DFT results

* NaYSe2 (R-3m): PBEsol theoretical minimum direct band gap 2.671 eV